{"formula": "Tm(NO3)3", "sg": "P21/c", "xc": "r2SCAN+rVV10", "average Bader volume per Tm atom [Å³]": 11.7, "average Bader volume per N atom [Å³]": 5.6, "average Bader volume per O atom [Å³]": 13.8}
{"formula": "YbAgGa2", "sg": "Pnma", "xc": "r2SCAN", "bare conduction-electron plasma energy E_p [eV]": 2.98, "minimum unscreened plasma energy over polarizations [eV]": 2.21, "energy of the lowest plasmon mode [eV]": 13.17, "solar absorptance α_s (opaque) [%]": 44, "visible light transmittance of a 10 nm film [%]": 17, "width of the hyperbolic region [eV]": 0.00}
{"formula": "Sr3AsP2", "sg": "P-62m", "xc": "r2SCAN+rVV10", "formation energy [eV atom⁻¹]": -1.26}
{"formula": "AuInGa4", "sg": "C2/m", "xc": "r2SCAN", "formation energy [eV atom⁻¹]": -0.02}
{"formula": "Ba4Au9Al13", "sg": "P-6m2", "xc": "r2SCAN", "Im ε_inter at ħω = 0.5 eV": 103, "Im ε_inter at ħω = 0.75 eV": 58, "Im ε_inter at ħω = 1 eV": 34, "Im ε_inter at ħω = 1.25 eV": 26, "Im ε_inter at ħω = 1.5 eV": 22, "Im ε_inter at ħω = 2 eV": 14}
{"formula": "Tl2Mn2TiSe4", "sg": "C2/m", "xc": "r2SCAN shifted to the HSE06 gap", "long-wavelength index of refraction": 3.02, "high-frequency dielectric constant": 9.14, "index of refraction at 589 nm": 3.56, "Δn(λ → ∞)": 0.206, "birefringence at a wavelength of 589 nm": 0.657, "absorption threshold for vertical transitions at α = 1 μm⁻¹ [eV]": 1.37}
{"formula": "Ca2SbS", "sg": "R-3m", "case": "121Sb Mössbauer effect", "xc": "r2SCAN+rVV10", "Sb isomer shift relative to InSb [mm/s]": -0.13, "quadrupolar coupling constant at the Sb nucleus [mm/s]": 13.02, "antimony electric field gradient (V_zz) [×10²¹ V/m²]": -29.7, "Sb quadrupolar asymmetry parameter η_Q": 0.00}
{"formula": "Sc2TiNi4Ge4", "sg": "Immm", "xc": "r2SCAN", "formation energy [eV atom⁻¹]": -0.68}
{"formula": "Ce4Ga2O4S5", "sg": "P1", "xc": "r2SCAN", "computed full band gap of the gapped spin channel [eV]": 0.99}
{"formula": "La2Ru3RhGe4", "sg": "P-4m2", "xc": "r2SCAN", "shear modulus of elasticity [GPa]": 69.8, "elastic modulus [GPa]": 176, "Poisson's ratio": 0.26, "density ρ [g/cc]": 8.61, "modulus of hydrostatic compression [GPa]": 121, "universal anisotropy index A^U": 0.21}
{"formula": "MgAgAuIn", "sg": "F-43m", "xc": "r2SCAN", "Im ε_inter at ħω = 0.5 eV": 35, "Im ε_inter at ħω = 0.75 eV": 25, "Im ε_inter at ħω = 1 eV": 10, "Im ε_inter at ħω = 1.25 eV": 9.2, "Im ε_inter at ħω = 1.5 eV": 22, "Im ε_inter at ħω = 2 eV": 30}
{"formula": "SrCl2·6H2O", "sg": "P321", "xc": "r2SCAN+rVV10", "in-plane electron effective mass m*_ab [m0]": 0.47, "electron m* (∥ c) [m0]": 0.47}